{"compound": "OH-terminated SiO2(101) (α-cristobalite, single silanols, 4.9 OH nm⁻²)", "system": "etch step (*O)3Si(CH3) + HF(g) + H2O(g) → (*O)2SiF(CH3) + *OH + H2O(g) (HF breaking the Si-O back bond, with H2O as the proton's relay), 1.63 nm² surface cell", "method": "r²SCAN+rVV10", "E_HOMO − E_vac of the slab before reaction [eV]": -7.98, "lowest unoccupied level of the slab relative to the vacuum level before reaction [eV]": -1.35, "slab HOMO energy vs. vacuum after reaction, with any gas-phase product removed [eV]": -7.61, "E_LUMO of the reacted slab (E_vac = 0, any gas product removed) [eV]": -1.28}